Simulation summary

formula, space group, system, method, result
orthorhombic SiAs2, -, -, "AMSET without the carriers' screening of phonons (r2SCAN's bands fitted to HSE06's, with spin-orbit coupling)", "S (AMSET, p = 10¹⁹ cm⁻³, T = 600 K) 336 μV K⁻¹; intrinsic hole–polar-phonon scattering rate at 600 K 15.3 per ps; relative contribution of polar optical phonons to hole scattering in the pure crystal at 600 K 50 %"
Cd5SeS4, I-4, "temperature: 600, bands: hse06, carriers: holes, doping: 19", "AMSET without the carriers' screening of phonons (r2SCAN's bands fitted to HSE06's, with spin-orbit coupling)", "S (AMSET, p = 10¹⁹ cm⁻³, T = 600 K) 456 μV K⁻¹; (S²σ)_max for hole doping (AMSET, T = 600 K) 12.0 μW/(cm K²); doping-optimised p-type AMSET power factor along the most favourable axis at 600 K 12.3 μW/(cm K²); AMSET p-type PF_best/PF_worst at 600 K and the optimal doping for the best axis 1.0; figure of merit zT at 600 K and optimal hole doping, using an assumed value of κ_l 0.45"
Li2PbGeS4, I-42m, "temperature: 600, bands: hse06, carriers: holes, doping: 19", "AMSET without the carriers' screening of phonons (r2SCAN's bands fitted to HSE06's, with spin-orbit coupling)", "S (AMSET, p = 10¹⁹ cm⁻³, T = 600 K) 497 μV K⁻¹; (S²σ)_max for hole doping (AMSET, T = 600 K) 10.9 μW/(cm K²); doping-optimised p-type AMSET power factor along the most favourable axis at 600 K 13.1 μW/(cm K²); AMSET p-type PF_best/PF_worst at 600 K and the optimal doping for the best axis 2.0; figure of merit zT at 600 K and optimal hole doping, using an assumed value of κ_l 0.52"
Cd3Te2Se, Cc, "temperature: 600, bands: hse06, carriers: holes, doping: 19", "AMSET without the carriers' screening of phonons (r2SCAN's bands fitted to HSE06's, with spin-orbit coupling)", "S (AMSET, p = 10¹⁹ cm⁻³, T = 600 K) 386 μV K⁻¹; (S²σ)_max for hole doping (AMSET, T = 600 K) 9.7 μW/(cm K²); doping-optimised p-type AMSET power factor along the most favourable axis at 600 K 10.4 μW/(cm K²); AMSET p-type PF_best/PF_worst at 600 K and the optimal doping for the best axis 1.2; figure of merit zT at 600 K and optimal hole doping, using an assumed value of κ_l 0.43"
alpha-GeSe, -, -, "AMSET without the carriers' screening of phonons (r2SCAN's bands fitted to HSE06's, with spin-orbit coupling)", "S (AMSET, p = 10¹⁹ cm⁻³, T = 600 K) 420 μV K⁻¹; intrinsic hole–polar-phonon scattering rate at 600 K 117.8 per ps; relative contribution of polar optical phonons to hole scattering in the pure crystal at 600 K 86 %; AMSET electrical conductivity at 600 K for a hole concentration of 10¹⁹ cm⁻³ 21 S/cm"
CdAlSbSe, I2_12_12_1, "temperature: 600, bands: hse06, carriers: holes, doping: 19", "AMSET without the carriers' screening of phonons (r2SCAN's bands fitted to HSE06's, with spin-orbit coupling)", "S (AMSET, p = 10¹⁹ cm⁻³, T = 600 K) 383 μV K⁻¹; (S²σ)_max for hole doping (AMSET, T = 600 K) 21.0 μW/(cm K²); doping-optimised p-type AMSET power factor along the most favourable axis at 600 K 31.8 μW/(cm K²); AMSET p-type PF_best/PF_worst at 600 K and the optimal doping for the best axis 19.1; figure of merit zT at 600 K and optimal hole doping, using an assumed value of κ_l 0.58"
ScIn3S6, R3, -, "AMSET without the carriers' screening of phonons (r2SCAN's bands fitted to HSE06's, with spin-orbit coupling)", "S (AMSET, p = 10¹⁹ cm⁻³, T = 600 K) 517 μV K⁻¹; intrinsic hole–polar-phonon scattering rate at 600 K 288.7 per ps; relative contribution of polar optical phonons to hole scattering in the pure crystal at 600 K 95 %; AMSET electrical conductivity at 600 K for a hole concentration of 10¹⁹ cm⁻³ 5 S/cm"
BiSbTeSe2, R3m, -, "AMSET without the carriers' screening of phonons (r2SCAN's bands fitted to HSE06's, with spin-orbit coupling)", "S (AMSET, p = 10¹⁹ cm⁻³, T = 600 K) 217 μV K⁻¹; intrinsic hole–polar-phonon scattering rate at 600 K 101.9 per ps"
BeCdSi2As4, I-4, "temperature: 600, bands: hse06, carriers: holes, doping: 19", "AMSET without the carriers' screening of phonons (r2SCAN's bands fitted to HSE06's, without spin-orbit coupling)", "S (AMSET, p = 10¹⁹ cm⁻³, T = 600 K) 416 μV K⁻¹; (S²σ)_max for hole doping (AMSET, T = 600 K) 49.1 μW/(cm K²); doping-optimised p-type AMSET power factor along the most favourable axis at 600 K 51.3 μW/(cm K²); AMSET p-type PF_best/PF_worst at 600 K and the optimal doping for the best axis 1.1; figure of merit zT at 600 K and optimal hole doping, using an assumed value of κ_l 1.35"
BeZnSi2P4, I-4, "temperature: 600, bands: hse06, carriers: holes, doping: 19", "AMSET without the carriers' screening of phonons (r2SCAN's bands fitted to HSE06's, with spin-orbit coupling)", "S (AMSET, p = 10¹⁹ cm⁻³, T = 600 K) 456 μV K⁻¹; (S²σ)_max for hole doping (AMSET, T = 600 K) 60.3 μW/(cm K²); doping-optimised p-type AMSET power factor along the most favourable axis at 600 K 60.3 μW/(cm K²); AMSET p-type PF_best/PF_worst at 600 K and the optimal doping for the best axis 1.0; figure of merit zT at 600 K and optimal hole doping, using an assumed value of κ_l 1.60"
GaAlAsP, R3m, "temperature: 600, bands: hse06, carriers: holes, doping: 19", "AMSET without the carriers' screening of phonons (r2SCAN's bands fitted to HSE06's, with spin-orbit coupling)", "S (AMSET, p = 10¹⁹ cm⁻³, T = 600 K) 332 μV K⁻¹; (S²σ)_max for hole doping (AMSET, T = 600 K) 21.9 μW/(cm K²); doping-optimised p-type AMSET power factor along the most favourable axis at 600 K 26.8 μW/(cm K²); AMSET p-type PF_best/PF_worst at 600 K and the optimal doping for the best axis 2.3; figure of merit zT at 600 K and optimal hole doping, using an assumed value of κ_l 0.62"
ZnAlSbTe, Pmn2_1, "temperature: 600, bands: hse06, carriers: holes, doping: 19", "AMSET without the carriers' screening of phonons (r2SCAN's bands fitted to HSE06's, with spin-orbit coupling)", "S (AMSET, p = 10¹⁹ cm⁻³, T = 600 K) 352 μV K⁻¹; (S²σ)_max for hole doping (AMSET, T = 600 K) 16.4 μW/(cm K²); doping-optimised p-type AMSET power factor along the most favourable axis at 600 K 19.5 μW/(cm K²); AMSET p-type PF_best/PF_worst at 600 K and the optimal doping for the best axis 1.5; figure of merit zT at 600 K and optimal hole doping, using an assumed value of κ_l 0.65"
Mg2Ge2As3P, C2, "temperature: 600, bands: hse06, carriers: holes, doping: 19", "AMSET without the carriers' screening of phonons (r2SCAN's bands fitted to HSE06's, without spin-orbit coupling)", "S (AMSET, p = 10¹⁹ cm⁻³, T = 600 K) 362 μV K⁻¹; (S²σ)_max for hole doping (AMSET, T = 600 K) 24.2 μW/(cm K²); doping-optimised p-type AMSET power factor along the most favourable axis at 600 K 26.6 μW/(cm K²); AMSET p-type PF_best/PF_worst at 600 K and the optimal doping for the best axis 1.2; figure of merit zT at 600 K and optimal hole doping, using an assumed value of κ_l 0.71"
ThOTe, P4/nmm, "temperature: 600, bands: hse06, carriers: holes, doping: 19", "AMSET without the carriers' screening of phonons (r2SCAN's bands fitted to HSE06's, with spin-orbit coupling)", "S (AMSET, p = 10¹⁹ cm⁻³, T = 600 K) 233 μV K⁻¹; (S²σ)_max for hole doping (AMSET, T = 600 K) 3.7 μW/(cm K²); doping-optimised p-type AMSET power factor along the most favourable axis at 600 K 4.8 μW/(cm K²); AMSET p-type PF_best/PF_worst at 600 K and the optimal doping for the best axis 2.8; figure of merit zT at 600 K and optimal hole doping, using an assumed value of κ_l 0.19"
RaTa8O14, Pbam, "temperature: 600, bands: hse06, carriers: holes, doping: 19", "AMSET without the carriers' screening of phonons (r2SCAN's bands fitted to HSE06's, without spin-orbit coupling)", "S (AMSET, p = 10¹⁹ cm⁻³, T = 600 K) 566 μV K⁻¹; (S²σ)_max for hole doping (AMSET, T = 600 K) 2.6 μW/(cm K²); doping-optimised p-type AMSET power factor along the most favourable axis at 600 K 3.6 μW/(cm K²); AMSET p-type PF_best/PF_worst at 600 K and the optimal doping for the best axis 3.2; figure of merit zT at 600 K and optimal hole doping, using an assumed value of κ_l 0.15"
CuAlSeS, Cc, "temperature: 600, bands: hse06, carriers: holes, doping: 19", "AMSET without the carriers' screening of phonons (r2SCAN's bands fitted to HSE06's, with spin-orbit coupling)", "S (AMSET, p = 10¹⁹ cm⁻³, T = 600 K) 417 μV K⁻¹; (S²σ)_max for hole doping (AMSET, T = 600 K) 12.7 μW/(cm K²); doping-optimised p-type AMSET power factor along the most favourable axis at 600 K 14.6 μW/(cm K²); AMSET p-type PF_best/PF_worst at 600 K and the optimal doping for the best axis 1.3; figure of merit zT at 600 K and optimal hole doping, using an assumed value of κ_l 0.40"
Ag2Ga2SeS3, C2, "temperature: 600, bands: hse06, carriers: holes, doping: 19", "AMSET without the carriers' screening of phonons (r2SCAN's bands fitted to HSE06's, without spin-orbit coupling)", "S (AMSET, p = 10¹⁹ cm⁻³, T = 600 K) 450 μV K⁻¹; (S²σ)_max for hole doping (AMSET, T = 600 K) 7.2 μW/(cm K²); doping-optimised p-type AMSET power factor along the most favourable axis at 600 K 8.3 μW/(cm K²); AMSET p-type PF_best/PF_worst at 600 K and the optimal doping for the best axis 1.4; figure of merit zT at 600 K and optimal hole doping, using an assumed value of κ_l 0.33"
Ba2AgInO4, P4/mbm, "temperature: 600, bands: hse06, carriers: holes, doping: 19", "AMSET without the carriers' screening of phonons (r2SCAN's bands fitted to HSE06's, with spin-orbit coupling)", "S (AMSET, p = 10¹⁹ cm⁻³, T = 600 K) 381 μV K⁻¹; (S²σ)_max for hole doping (AMSET, T = 600 K) 2.5 μW/(cm K²); doping-optimised p-type AMSET power factor along the most favourable axis at 600 K 3.7 μW/(cm K²); AMSET p-type PF_best/PF_worst at 600 K and the optimal doping for the best axis 39.9; figure of merit zT at 600 K and optimal hole doping, using an assumed value of κ_l 0.13"
Tl3NbSe4, I-43m, -, "AMSET without the carriers' screening of phonons (r2SCAN's bands fitted to HSE06's, with spin-orbit coupling)", "S (AMSET, p = 10¹⁹ cm⁻³, T = 600 K) 493 μV K⁻¹; intrinsic hole–polar-phonon scattering rate at 600 K 389.0 per ps"
ZrGeTe4, Cmc21, "temperature: 600, bands: hse06, carriers: holes, doping: 19", "AMSET without the carriers' screening of phonons (r2SCAN's bands fitted to HSE06's, with spin-orbit coupling)", "S (AMSET, p = 10¹⁹ cm⁻³, T = 600 K) 307 μV K⁻¹; (S²σ)_max for hole doping (AMSET, T = 600 K) 16.8 μW/(cm K²); doping-optimised p-type AMSET power factor along the most favourable axis at 600 K 50.4 μW/(cm K²); AMSET p-type PF_best/PF_worst at 600 K and the optimal doping for the best axis 50.0; figure of merit zT at 600 K and optimal hole doping, using an assumed value of κ_l 0.51"
NaSbI4, P2/c, "temperature: 600, bands: hse06, carriers: holes, doping: 19", "AMSET without the carriers' screening of phonons (r2SCAN's bands fitted to HSE06's, with spin-orbit coupling)", "S (AMSET, p = 10¹⁹ cm⁻³, T = 600 K) 487 μV K⁻¹; (S²σ)_max for hole doping (AMSET, T = 600 K) 1.8 μW/(cm K²); doping-optimised p-type AMSET power factor along the most favourable axis at 600 K 2.8 μW/(cm K²); AMSET p-type PF_best/PF_worst at 600 K and the optimal doping for the best axis 2.4; figure of merit zT at 600 K and optimal hole doping, using an assumed value of κ_l 0.10"
BiScS3, Pnma, "temperature: 600, bands: hse06, carriers: holes, doping: 19", "AMSET without the carriers' screening of phonons (r2SCAN's bands fitted to HSE06's, with spin-orbit coupling)", "S (AMSET, p = 10¹⁹ cm⁻³, T = 600 K) 441 μV K⁻¹; (S²σ)_max for hole doping (AMSET, T = 600 K) 4.3 μW/(cm K²); doping-optimised p-type AMSET power factor along the most favourable axis at 600 K 6.5 μW/(cm K²); AMSET p-type PF_best/PF_worst at 600 K and the optimal doping for the best axis 3.1; figure of merit zT at 600 K and optimal hole doping, using an assumed value of κ_l 0.24"
Bi2SnTe4, R-3m, -, "AMSET without the carriers' screening of phonons (r2SCAN's bands fitted to HSE06's, with spin-orbit coupling)", "S (AMSET, p = 10¹⁹ cm⁻³, T = 600 K) 161 μV K⁻¹; intrinsic hole–polar-phonon scattering rate at 600 K 62.9 per ps"
CdI2-type SiS2, -, "temperature: 600, carriers: holes, doping: 19", "AMSET, without screening, in r2SCAN with spin-orbit coupling", "S (AMSET, p = 10¹⁹ cm⁻³, T = 600 K) 563 μV K⁻¹"